Task: estimate the r²SCAN result for BeS (space group P63mc, No. 186).
Answer: modulus of rigidity 69.9 GPa, Young's modulus (Y) 169 GPa, Poisson ratio (ν) 0.21, density ρ 2.36 g/cc, bulk modulus (K) 97.3 GPa and universal anisotropic index 0.09
In experiments on BeS (F-43m), the bulk modulus is 105 GPa. In experiments on BeS (cubic, F-43m), the density is 2.36 g/cm³ (298 K).